A-site-ordered BaYMn2O6 in C2/m by r²SCAN+U → nearest neighbours (Mn–O) 1.91 Å, nearest neighbours (Y–O) 2.38 Å, nearest neighbours (Ba–O) 2.59 Å
RbCrP2Se2S5 in C2 by r²SCAN+rVV10 → nearest neighbours (P–S) 2.01 Å, nearest neighbours (P–Se) 2.18 Å, nearest neighbours (Cr–S) 2.42 Å, nearest neighbours (Rb–S) 3.46 Å
IrCuGaAl in Cmme by r2SCAN meta-GGA → nearest neighbours (Cu–Cu) 2.52 Å, nearest neighbours (Ga–Ga) 2.52 Å, nearest neighbours (Ir–Al) 2.53 Å
Sr3Pd7Sn2 in R-3m by r2SCAN meta-GGA → nearest neighbours (Pd–Sn) 2.67 Å, nearest neighbours (Pd–Pd) 2.77 Å, nearest neighbours (Sr–Pd) 3.28 Å, nearest neighbours (Sr–Sn) 3.35 Å
Li4CoIrO6 in C2 by r²SCAN+U → nearest neighbours (Co–O) 1.93 Å, nearest neighbours (Ir–O) 1.93 Å, nearest neighbours (Li–O) 2.00 Å
LiRuO2 in Pnnm by r2SCAN meta-GGA → nearest neighbours (Li–O) 2.05 Å, nearest neighbours (Ru–O) 2.06 Å
HgFeO3 in P2_1/m by r²SCAN+U+rVV10 → nearest neighbours (Fe–O) 1.83 Å, nearest neighbours (Hg–O) 2.20 Å
Au3GeBi2 in Imm2 by r2SCAN meta-GGA → nearest neighbours (Au–Ge) 2.59 Å, nearest neighbours (Au–Bi) 2.99 Å